ZrPtS2Se2, sheet, +3% uniaxial strain in its plane, at right angles to a shortest lattice vector by HSE06@PBE (remark: doubtful) => electron affinity 4.65 eV
HfZrS4, sheet by r2SCAN => electron affinity 5.18 eV
Bi1 Sb3 Se4 Te2, 2D sheet, +1.6% in-plane biaxial strain by PBE => electron affinity 4.95 eV
ordered Hf₀.₅Zr₀.₅Se₃, 2D sheet by r2SCAN (remark: doubtful) => electron affinity 5.03 eV
S3 Sb2, 2D sheet, keeping the Sb₂Se₃ lattice by HSE06@PBE => electron affinity 4.46 eV
Hf1 S1 Se1, 2D sheet, keeping the PtSSe lattice by PBE => electron affinity 5.00 eV
ordered WSe₁.₅Te₀.₅, 2D sheet by HSE06 (remark: doubtful) => electron affinity 3.22 eV
Ga1 Ge2 S5 Sb1, 2D sheet, keeping the ScGe₂SbS₅ lattice by PBEsol (remark: doubtful) => electron affinity 5.16 eV
S6 Sn2 Ti1, 2D sheet, +1.5% in-plane biaxial strain by r²SCAN+rVV10 => electron affinity 5.87 eV
Ga1 Te1, 2D sheet, uniaxially strained in-plane by +1%, normal to a shortest lattice vector by PBEsol+D3(BJ) => electron affinity 3.62 eV
ordered MoS₁.₅Se₀.₅, 2D sheet, +0.5% in-plane biaxial strain by SCAN (remark: doubtful) => electron affinity 4.58 eV
O1 Sn1, 2D sheet, +1.2% uniaxial strain along the shortest lattice vector by r2SCAN => electron affinity 2.31 eV
InGaS2, sheet by r²SCAN+D4 (remark: doubtful) => electron affinity 4.36 eV
SnPt2S6, sheet, on the lattice of SnPt2Se6 by PBE => electron affinity 4.87 eV
Bi2 Ge1 Te4, 2D sheet by PBEsol (remark: doubtful) => electron affinity 4.83 eV
Se1 Te1 W1, 2D sheet, -2% in-plane biaxial strain by r²SCAN+D3(BJ) (remark: doubtful) => electron affinity 3.88 eV
In1 Se1, 2D sheet by LDA => electron affinity 4.40 eV
Al2TeSe, sheet by PBE (remark: doubtful) => electron affinity 3.61 eV
ordered GaSe₀.₅S₀.₅, 2D sheet by PBE (remark: doubtful) => electron affinity 4.10 eV
S4 Sn1 Zr1, 2D sheet by revPBE => electron affinity 6.18 eV
Ge1 Se1, 2D sheet by PBEsol => electron affinity 3.42 eV
WS2, sheet by HSE06 => electron affinity 3.79 eV
Mo1 O2, 2D sheet, +1% in-plane biaxial strain by HSE06 => electron affinity 5.91 eV
S1 Se1 Zr1, 2D sheet, -1.5% in-plane biaxial strain by optB88-vdW (remark: doubtful) => electron affinity 5.43 eV
As2Te3, sheet by PBEsol => electron affinity 4.14 eV
MoSSe, sheet by SCAN => electron affinity 4.18 eV
MgSn2O3, sheet by r2SCAN => electron affinity 2.57 eV
Sb2 Se3, 2D sheet by PBE => electron affinity 4.46 eV
Pt1 S4 Sn1, 2D sheet by PBEsol => electron affinity 4.89 eV
Ge1 Se1 Sn1 Te1, 2D sheet, uniaxially strained in-plane by +0.8%, normal to a shortest lattice vector by rSCAN (remark: doubtful) => electron affinity 3.21 eV
Hf1 S2, 2D sheet by HSEsol => electron affinity 4.97 eV
Sb2Se2Te, sheet, +1.5% biaxial strain in its plane by PBEsol (remark: doubtful) => electron affinity 5.01 eV